monoclinic ZrO₂, F substituting for O complexed with Nb substituting for Zr, lowest-energy configuration for each charge state by DFT-HSE06 (remark: the pair may not be bound; not checked against measurements) => lowest eigenvalue of the elastic dipole tensor in charge state +2, with the Fermi level at the VBM (positive for lattice expansion) -10.4 eV, intermediate principal value of the elastic dipole tensor (positive = expansive) for charge state +2, Fermi level at the VBM -1.7 eV, highest principal component of the elastic dipole tensor, P_max (charge state +2, Fermi level at the valence band maximum, positive for expansion of the host) 2.2 eV
hexagonal GaN, Be substituting for Ga complexed with O substituting for N, lowest-energy configuration for each charge state by DFT-r2SCAN (remark: not checked against measurements) => P_min (q = 0), lowest principal value of the elastic dipole tensor Pij (P > 0 for expansion) -9.3 eV, intermediate eigenvalue of the elastic dipole tensor in charge state 0 (positive for lattice expansion) -9.3 eV, largest principal value of the elastic dipole tensor in charge state 0 (positive for lattice expansion) -3.7 eV
diamond cubic Si (space group Fd-3m), Bi on Si's site next to Te on Si's site, in its lowest form at each charge by DD-r2SCAN => P_min (q = 0), lowest principal value of the elastic dipole tensor Pij (P > 0 for expansion) 14.3 eV, intermediate eigenvalue of the elastic dipole tensor in charge state 0 (positive for lattice expansion) 14.3 eV, largest principal value of the elastic dipole tensor in charge state 0 (positive for lattice expansion) 18.5 eV
bixbyite Sc₂O₃, interstitial Ga atom, in the most stable geometry along its diffusion pathway by DFT-PBEsol (remark: not checked against measurements) => lowest eigenvalue of the elastic dipole tensor in charge state +3, with the Fermi level at the VBM (positive for lattice expansion) 9.2 eV, intermediate principal value of the elastic dipole tensor (positive = expansive) for charge state +3, Fermi level at the VBM 9.2 eV, highest principal component of the elastic dipole tensor, P_max (charge state +3, Fermi level at the valence band maximum, positive for expansion of the host) 11.9 eV